Within GGA-PBEsol, MoCr2C (Cmcm) (+1.5% uniaxial strain along [100]) is found to have a density of states within about 0.2 eV of the Fermi level of 0.723 states/eV per atom, an energy relative to the unstrained cell of 2.390 meV/atom and a uniaxial stress, positive in tension of 5.228 GPa.

Ti2NiS4 (C2/m, #12) (at 2 GPa) was studied in GFN1-xTB (tight binding) (remark: doubtful: it relaxed to a cell whose proportions differ from the given one's by over 8%), where its volume equals 16.1 Å³ per atom.

Within DD-RSH-CAM, hafnium tungstate (P-3m1, #164) is found to have a calculated band gap of 6.59 eV.

Within r²SCAN, MoTa3N2 (P3m1, #156) (biaxial ε∥ = +1.5%, (0001) plane) is found to have a volume of 13.2 Å³ per atom.